Calculated properties

Within SCAN, a sheet of MoSeTe (P3m1) (1 layer) (remark: doubtful: it includes the strain energy of another functional's geometry) is found to have an enthalpy of formation of -0.43 eV atom⁻¹.
Within PBE, BiS2 (C2/m, #12) is found to have a closest atom–atom distance of 2.078 Å.
Sb_Cd in MgCdSe2 (P3m1, #156) (1-in-9 replacement) was studied in PBE (remark: doubtful: the moment doesn't fit the electron count, so bands are partly filled on this k-mesh), where its computed largest eigenvalue gap in the neighborhood of the Fermi level equals 0.957 eV and its computed E_LUMO − E_HOMO equals 0.000 eV.
Sr2HfRuO6 (I4/m, #87) was studied in r2SCAN (remark: doubtful: it includes the strain energy of another functional's geometry), where its enthalpy of formation equals -2.91 eV atom⁻¹.